Relaxed structures from a DFT study of interstitial Pt at the 90° Shockley partial in Si (Fd-3m)

They can include metastable forms and reference structures, such as a clean host or a free molecule. Learned potentials proposed many of the starting structures, and made any amorphous part.

The defect in the dipole's cell (PtSi576, charge -2), relaxed in r2SCAN:
577
Lattice="18.8433 -18.9121 -0.0004 21.0148 18.9121 -0.0003 0 0 15.3992" pbc="T T T"
Si 16.46 -12.986 0.046
Si 23.074 -13.004 0.045
Si 18.67 -12.2 0.039
Si 25.245 -12.175 0.037
Si 11.935 -9.838 0.035
Si 18.638 -9.84 -0.001
Si 14.171 -9.037 0.001
Si 9.701 -5.785 0.049
Si 30.736 3.446 0.041
Si 30.73 5.836 0.038
Si 26.256 9.049 0.007
Si 28.492 9.863 0.038
Si 15.152 12.187 0.029
Si 21.747 12.207 0.032
Si 17.34 12.99 0.02
Si 23.963 12.996 0.045
Si 21.001 -16.157 0.096
Si 16.54 -15.349 0.081
Si 7.469 -6.652 0.053
Si 9.691 -3.37 0.067
Si 5.061 -2.749 0.104
Si 38.065 -0.399 0.116
Si 35.345 2.738 0.122
Si 8.646 2.894 0.128
Si 4.333 3.559 0.099
Si 32.965 6.684 0.058
Si 17.25 15.336 0.054
Si 23.864 15.356 0.083
Si 19.43 16.148 0.07
Si 2.481 0.398 0.18
Si 35.864 0.404 0.156
Si 4.737 -0.393 0.255
Pt 31.164 -0.619 0.43
Si 9.089 0.617 0.531
Si 32.892 0.747 1.195
Si 11.359 0.628 1.424
Si 28.989 -0.701 1.635
Si 15.746 -0.396 1.692
Si 24.697 0.383 1.722
Si 26.389 -3.639 1.833
Si 13.146 -3.471 1.825
Si 19.9 -3.538 1.831
Si 28.592 -2.984 1.818
Si 15.447 -2.74 1.821
Si 22.134 -2.739 1.825
Si 22.427 -0.391 1.764
Si 18.008 0.395 1.758
Si 18.289 2.744 1.818
Si 24.994 2.732 1.84
Si 11.776 2.909 1.784
Si 20.527 3.545 1.834
Si 13.991 3.595 1.803
Si 14.052 5.933 1.842
Si 21.932 -9.86 1.92
Si 15.307 -9.813 1.929
Si 28.515 -9.8 1.866
Si 24.125 -9.061 1.911
Si 17.533 -9.038 1.918
Si 30.725 -6.783 1.857
Si 17.563 -6.68 1.877
Si 24.138 -6.724 1.874
Si 26.335 -5.965 1.853
Si 13.082 -5.85 1.88
Si 19.792 -5.895 1.87
Si 32.884 -5.909 1.939
Si 32.788 -3.554 1.939
Si 27.297 3.464 1.856
Si 27.354 5.848 1.9
Si 20.634 5.905 1.869
Si 16.257 6.708 1.865
Si 22.869 6.693 1.884
Si 9.684 6.796 1.861
Si 16.273 9.053 1.901
Si 22.897 9.058 1.918
Si 11.9 9.813 1.865
Si 25.129 9.843 1.934
Si 18.472 9.854 1.913
Si 18.431 12.208 1.949
Si 17.686 -16.145 2.008
Si 19.882 -15.356 2.013
Si 13.119 -12.96 1.997
Si 19.778 -13.001 1.97
Si 15.337 -12.174 1.963
Si 21.974 -12.211 1.964
Si 10.813 -9.019 1.962
Si 10.824 -6.617 1.962
Si 6.312 -5.884 1.983
Si 6.239 -3.513 2.017
Si 34.972 -2.783 1.965
Si 8.461 -2.649 2.028
Si 34.746 -0.438 2.02
Si 5.436 2.765 2.035
Si 31.919 2.817 2.018
Si 34.184 3.592 2.026
Si 7.565 3.656 2.041
Si 7.505 5.987 1.969
Si 29.608 6.639 1.973
Si 29.607 9.038 1.964
Si 25.101 12.215 1.965
Si 20.631 12.999 1.963
Si 20.526 15.355 2.001
Si 22.724 16.149 2.016
Si 1.416 -0.402 2.106
Si 39.027 0.408 2.085
Si 5.805 0.419 2.205
Si 8.085 -0.312 2.39
Si 30.836 0.673 2.476
Si 12.376 -0.304 3.419
Si 27.916 0.274 3.529
Si 14.67 0.405 3.592
Si 25.386 -2.772 3.746
Si 12.022 -2.645 3.741
Si 19.087 -0.4 3.689
Si 25.664 -0.425 3.679
Si 21.344 0.403 3.696
Si 15 2.748 3.719
Si 17.222 3.54 3.746
Si 10.773 3.756 3.735
Si 18.63 -9.846 3.849
Si 25.218 -9.834 3.84
Si 20.842 -9.058 3.841
Si 27.415 -9.058 3.795
Si 14.198 -6.659 3.81
Si 20.869 -6.701 3.802
Si 27.414 -6.741 3.78
Si 29.635 -6.064 3.783
Si 16.452 -5.896 3.797
Si 23.079 -5.905 3.794
Si 29.633 -3.763 3.76
Si 23.174 -3.551 3.761
Si 16.551 -3.536 3.753
Si 18.812 -2.75 3.753
Si 28.416 2.62 3.767
Si 21.616 2.755 3.756
Si 23.88 3.536 3.764
Si 17.324 5.897 3.783
Si 23.979 5.902 3.803
Si 10.779 6.06 3.773
Si 12.998 6.739 3.772
Si 19.541 6.696 3.797
Si 26.234 6.671 3.821
Si 12.996 9.059 3.789
Si 19.568 9.055 3.832
Si 21.784 9.846 3.847
Si 15.185 9.858 3.822
Si 21.002 -16.155 3.946
Si 16.546 -15.352 3.93
Si 16.45 -12.989 3.894
Si 23.078 -12.998 3.895
Si 18.664 -12.207 3.89
Si 25.251 -12.166 3.888
Si 11.931 -9.829 3.89
Si 14.171 -9.035 3.851
Si 7.47 -6.652 3.903
Si 9.701 -5.785 3.899
Si 9.692 -3.37 3.917
Si 31.735 -2.809 3.915
Si 35.342 2.78 3.941
Si 30.709 3.464 3.937
Si 4.335 3.562 3.949
Si 30.715 5.863 3.944
Si 32.952 6.696 3.911
Si 26.255 9.053 3.856
Si 28.491 9.863 3.888
Si 15.137 12.2 3.852
Si 21.747 12.207 3.882
Si 17.322 13.007 3.874
Si 23.964 12.995 3.895
Si 17.212 15.359 3.907
Si 23.864 15.355 3.933
Si 19.392 16.165 3.922
Si 5.06 -2.749 3.954
Si 37.9 -0.388 3.993
Si 2.486 0.401 4.033
Si 35.622 0.416 4.017
Si 8.648 2.894 3.977
Si 4.74 -0.393 4.107
Si 31.14 -0.575 4.431
Si 9.093 0.616 4.38
Si 11.362 0.628 5.273
Si 28.943 -0.662 5.392
Si 15.747 -0.396 5.542
Si 22.378 -0.39 5.64
Si 18.01 0.394 5.609
Si 24.62 0.401 5.608
Si 11.778 2.909 5.633
Si 28.517 -9.803 5.717
Si 30.729 -6.795 5.713
Si 17.551 -6.693 5.729
Si 24.143 -6.715 5.723
Si 26.345 -5.956 5.704
Si 13.081 -5.85 5.731
Si 19.782 -5.904 5.723
Si 26.388 -3.627 5.676
Si 13.146 -3.471 5.675
Si 19.887 -3.545 5.688
Si 28.591 -2.948 5.66
Si 15.446 -2.74 5.671
Si 22.119 -2.743 5.683
Si 18.289 2.743 5.668
Si 24.969 2.744 5.694
Si 20.527 3.545 5.684
Si 27.274 3.475 5.682
Si 13.993 3.594 5.652
Si 14.054 5.933 5.691
Si 20.634 5.905 5.718
Si 27.338 5.86 5.748
Si 16.257 6.711 5.709
Si 22.869 6.693 5.732
Si 9.685 6.794 5.711
Si 16.271 9.059 5.741
Si 11.901 9.803 5.717
Si 13.087 -13.007 5.834
Si 19.779 -13 5.82
Si 15.315 -12.208 5.816
Si 21.976 -12.208 5.814
Si 21.936 -9.856 5.77
Si 15.289 -9.837 5.78
Si 17.52 -9.056 5.77
Si 24.13 -9.055 5.761
Si 10.808 -9.015 5.816
Si 10.822 -6.614 5.815
Si 32.895 -5.95 5.79
Si 6.313 -5.885 5.833
Si 32.814 -3.609 5.829
Si 34.957 -2.748 5.845
Si 7.507 5.987 5.819
Si 29.582 6.672 5.839
Si 22.898 9.057 5.767
Si 29.595 9.061 5.829
Si 25.129 9.843 5.784
Si 18.471 9.855 5.758
Si 18.426 12.21 5.792
Si 25.102 12.215 5.815
Si 20.626 13.004 5.806
Si 20.515 15.362 5.841
Si 17.686 -16.144 5.861
Si 19.884 -15.356 5.863
Si 6.239 -3.514 5.866
Si 8.462 -2.65 5.878
Si 1.393 -0.402 5.937
Si 38.991 0.405 5.914
Si 31.943 2.695 5.876
Si 5.438 2.766 5.884
Si 34.172 3.534 5.866
Si 7.567 3.657 5.89
Si 22.716 16.149 5.86
Si 34.566 -0.399 5.981
Si 5.811 0.42 6.053
Si 8.089 -0.312 6.239
Si 32.281 0.353 6.21
Si 12.379 -0.304 7.268
Si 27.996 0.302 7.354
Si 14.673 0.404 7.443
Si 25.715 -0.405 7.496
Si 27.418 -9.057 7.646
Si 27.418 -6.738 7.631
Si 29.638 -6.06 7.63
Si 16.444 -5.903 7.649
Si 23.088 -5.896 7.645
Si 29.632 -3.755 7.598
Si 16.543 -3.54 7.605
Si 23.186 -3.539 7.612
Si 18.802 -2.752 7.608
Si 25.405 -2.754 7.593
Si 12.023 -2.644 7.591
Si 19.069 -0.4 7.552
Si 21.318 0.405 7.568
Si 15.001 2.748 7.569
Si 28.386 2.65 7.61
Si 21.607 2.756 7.612
Si 17.223 3.539 7.595
Si 23.871 3.541 7.622
Si 10.775 3.756 7.584
Si 17.324 5.897 7.629
Si 10.78 6.06 7.623
Si 13 6.737 7.622
Si 19.541 6.696 7.646
Si 13 9.056 7.641
Si 16.45 -12.991 7.746
Si 23.08 -12.997 7.744
Si 18.665 -12.206 7.739
Si 25.253 -12.165 7.738
Si 11.923 -9.848 7.737
Si 18.632 -9.846 7.699
Si 25.221 -9.832 7.69
Si 20.846 -9.054 7.691
Si 14.162 -9.049 7.702
Si 14.191 -6.668 7.661
Si 20.875 -6.696 7.652
Si 23.972 5.905 7.658
Si 26.228 6.672 7.675
Si 19.567 9.056 7.679
Si 26.253 9.055 7.709
Si 15.192 9.846 7.672
Si 21.783 9.847 7.694
Si 28.485 9.877 7.748
Si 15.152 12.183 7.708
Si 21.745 12.209 7.726
Si 17.329 13.007 7.722
Si 23.962 12.996 7.742
Si 21.005 -16.155 7.794
Si 16.548 -15.352 7.782
Si 7.466 -6.643 7.759
Si 9.7 -5.783 7.751
Si 9.693 -3.369 7.768
Si 31.756 -2.867 7.792
Si 5.058 -2.748 7.8
Si 37.926 -0.392 7.849
Si 35.348 2.761 7.798
Si 8.649 2.894 7.826
Si 30.722 3.382 7.78
Si 4.338 3.563 7.798
Si 30.708 5.802 7.758
Si 32.943 6.664 7.758
Si 17.222 15.362 7.763
Si 23.861 15.356 7.778
Si 19.403 16.161 7.776
Si 4.736 -0.393 7.946
Si 2.478 0.4 7.866
Si 35.659 0.399 7.89
Si 31.322 -0.588 8.233
Si 9.098 0.618 8.228
Si 11.364 0.628 9.122
Si 29.063 -0.619 9.182
Si 15.742 -0.396 9.399
Si 24.671 0.396 9.448
Si 26.426 -3.592 9.521
Si 13.143 -3.473 9.526
Si 19.89 -3.543 9.536
Si 28.642 -2.907 9.504
Si 15.443 -2.741 9.524
Si 22.124 -2.74 9.532
Si 22.409 -0.39 9.483
Si 18.002 0.396 9.47
Si 18.284 2.746 9.522
Si 24.977 2.743 9.542
Si 11.778 2.908 9.483
Si 20.523 3.546 9.54
Si 13.993 3.594 9.502
Si 14.055 5.931 9.541
Si 15.289 -9.84 9.631
Si 21.943 -9.848 9.62
Si 28.518 -9.803 9.567
Si 17.52 -9.057 9.619
Si 24.138 -9.043 9.61
Si 30.732 -6.792 9.563
Si 17.552 -6.694 9.578
Si 24.159 -6.699 9.573
Si 32.909 -5.976 9.646
Si 13.079 -5.854 9.582
Si 19.784 -5.903 9.572
Si 26.365 -5.93 9.552
Si 27.282 3.471 9.554
Si 20.631 5.905 9.57
Si 27.341 5.854 9.598
Si 16.26 6.703 9.558
Si 22.866 6.694 9.586
Si 9.686 6.794 9.56
Si 16.277 9.047 9.59
Si 22.895 9.058 9.617
Si 11.902 9.804 9.565
Si 25.127 9.844 9.635
Si 18.474 9.853 9.607
Si 18.432 12.208 9.642
Si 17.692 -16.143 9.712
Si 19.889 -15.352 9.711
Si 13.087 -13.019 9.687
Si 19.784 -12.996 9.669
Si 15.314 -12.212 9.667
Si 21.981 -12.202 9.662
Si 10.81 -9.025 9.665
Si 10.822 -6.62 9.663
Si 6.309 -5.877 9.683
Si 32.842 -3.643 9.7
Si 6.237 -3.509 9.714
Si 34.978 -2.76 9.707
Si 8.461 -2.648 9.726
Si 31.957 2.653 9.74
Si 5.44 2.766 9.731
Si 34.178 3.519 9.721
Si 7.568 3.657 9.738
Si 7.508 5.988 9.668
Si 29.597 6.631 9.676
Si 29.604 9.037 9.666
Si 25.1 12.216 9.664
Si 20.632 12.999 9.656
Si 20.525 15.356 9.694
Si 22.724 16.148 9.709
Si 1.415 -0.401 9.783
Si 39.023 0.408 9.76
Si 34.625 -0.408 9.859
Si 5.813 0.421 9.893
Si 8.089 -0.311 10.083
Si 32.344 0.312 10.102
Si 12.372 -0.304 11.12
Si 28.09 0.287 11.209
Si 25.779 -0.404 11.336
Si 14.664 0.406 11.296
Si 25.418 -2.746 11.438
Si 12.019 -2.645 11.441
Si 19.088 -0.4 11.4
Si 21.348 0.402 11.417
Si 14.998 2.749 11.422
Si 17.219 3.543 11.449
Si 10.773 3.753 11.434
Si 18.635 -9.843 11.548
Si 25.223 -9.829 11.539
Si 20.848 -9.051 11.539
Si 27.419 -9.054 11.494
Si 14.193 -6.667 11.51
Si 20.88 -6.692 11.5
Si 27.422 -6.735 11.479
Si 29.64 -6.053 11.478
Si 16.447 -5.902 11.499
Si 23.093 -5.891 11.492
Si 29.647 -3.747 11.451
Si 16.547 -3.539 11.455
Si 23.197 -3.533 11.456
Si 18.808 -2.751 11.458
Si 28.415 2.642 11.471
Si 21.615 2.755 11.462
Si 23.881 3.537 11.475
Si 17.322 5.9 11.485
Si 23.975 5.902 11.508
Si 10.779 6.057 11.473
Si 12.998 6.735 11.471
Si 19.539 6.696 11.497
Si 26.231 6.667 11.528
Si 12.999 9.053 11.49
Si 19.568 9.054 11.529
Si 15.197 9.828 11.521
Si 21.784 9.845 11.545
Si 21.009 -16.152 11.642
Si 16.557 -15.35 11.633
Si 16.456 -12.989 11.596
Si 23.082 -12.995 11.593
Si 18.669 -12.203 11.588
Si 25.254 -12.162 11.586
Si 11.927 -9.852 11.588
Si 14.165 -9.048 11.552
Si 7.467 -6.649 11.6
Si 9.7 -5.784 11.598
Si 9.69 -3.37 11.616
Si 31.781 -2.891 11.646
Si 5.062 -2.747 11.65
Si 30.747 3.372 11.647
Si 4.34 3.565 11.645
Si 30.719 5.792 11.609
Si 32.951 6.66 11.613
Si 26.254 9.051 11.557
Si 28.489 9.867 11.585
Si 15.162 12.158 11.561
Si 21.749 12.205 11.576
Si 17.336 12.995 11.573
Si 23.964 12.994 11.593
Si 17.235 15.347 11.623
Si 23.868 15.354 11.627
Si 19.414 16.155 11.627
Si 37.977 -0.393 11.693
Si 2.504 0.405 11.707
Si 35.732 0.403 11.739
Si 35.362 2.757 11.656
Si 8.646 2.893 11.676
Si 4.751 -0.391 11.791
Si 31.417 -0.616 12.138
Si 9.088 0.615 12.08
Si 11.357 0.627 12.974
Si 29.155 -0.636 13.062
Si 15.743 -0.395 13.244
Si 22.445 -0.392 13.332
Si 18.005 0.396 13.312
Si 24.726 0.385 13.301
Si 11.775 2.908 13.334
Si 28.515 -9.806 13.416
Si 30.728 -6.794 13.414
Si 17.557 -6.69 13.428
Si 24.16 -6.7 13.42
Si 13.081 -5.85 13.43
Si 19.789 -5.9 13.421
Si 26.362 -5.932 13.399
Si 26.43 -3.593 13.363
Si 13.144 -3.471 13.374
Si 19.901 -3.541 13.384
Si 28.642 -2.911 13.359
Si 15.444 -2.74 13.372
Si 22.138 -2.739 13.381
Si 18.288 2.746 13.37
Si 24.994 2.737 13.393
Si 20.527 3.547 13.388
Si 27.298 3.462 13.412
Si 13.99 3.595 13.354
Si 14.052 5.933 13.393
Si 20.633 5.907 13.42
Si 27.35 5.85 13.448
Si 16.256 6.709 13.415
Si 22.869 6.693 13.436
Si 9.683 6.792 13.409
Si 11.898 9.804 13.412
Si 13.1 -13.023 13.541
Si 19.786 -12.994 13.519
Si 15.32 -12.206 13.517
Si 21.982 -12.201 13.512
Si 15.294 -9.836 13.48
Si 21.943 -9.848 13.468
Si 17.524 -9.053 13.469
Si 10.813 -9.019 13.512
Si 24.137 -9.044 13.459
Si 10.823 -6.616 13.511
Si 32.915 -5.997 13.489
Si 6.311 -5.884 13.532
Si 7.505 5.985 13.518
Si 29.598 6.652 13.512
Si 29.605 9.048 13.508
Si 16.273 9.055 13.452
Si 22.897 9.058 13.468
Si 18.475 9.847 13.458
Si 25.129 9.842 13.485
Si 18.437 12.198 13.492
Si 25.101 12.214 13.515
Si 20.636 12.993 13.505
Si 20.537 15.347 13.541
Si 17.699 -16.138 13.565
Si 19.893 -15.349 13.56
Si 32.842 -3.68 13.555
Si 6.237 -3.513 13.565
Si 34.978 -2.771 13.552
Si 8.46 -2.649 13.577
Si 1.451 -0.399 13.621
Si 39.083 0.419 13.59
Si 31.986 2.616 13.596
Si 5.435 2.765 13.583
Si 34.185 3.514 13.58
Si 7.565 3.655 13.588
Si 22.732 16.147 13.557
Si 34.719 -0.408 13.689
Si 5.803 0.419 13.752
Si 8.082 -0.312 13.938
Si 32.47 0.283 14.02
Si 12.373 -0.304 14.969
Si 28.181 0.287 15.078
Si 14.667 0.405 15.143
Si 19.086 -0.399 15.24
Si 25.84 -0.419 15.197
Si 21.345 0.403 15.249
Si 27.401 -9.074 15.343
Si 27.393 -6.763 15.328
Si 20.882 -6.691 15.349
Si 29.603 -6.087 15.325
Si 16.451 -5.897 15.347
Si 23.095 -5.892 15.342
Si 29.616 -3.795 15.298
Si 16.55 -3.536 15.302
Si 23.207 -3.535 15.307
Si 25.433 -2.755 15.292
Si 18.81 -2.749 15.303
Si 12.021 -2.645 15.291
Si 28.44 2.647 15.334
Si 14.998 2.748 15.27
Si 21.619 2.754 15.308
Si 17.22 3.541 15.297
Si 23.886 3.534 15.321
Si 10.772 3.756 15.285
Si 17.323 5.899 15.335
Si 10.778 6.061 15.323
Si 12.997 6.741 15.322
Si 19.54 6.697 15.348
Si 12.997 9.061 15.341
Si 25.209 -9.846 15.389
Si 20.85 -9.05 15.388
Si 14.197 -6.66 15.359
Si 31.688 -2.84 15.388
Si 23.98 5.9 15.357
Si 26.237 6.664 15.377
Si 19.567 9.056 15.383
Si 15.19 9.85 15.384
Si 21.784 9.847 15.397
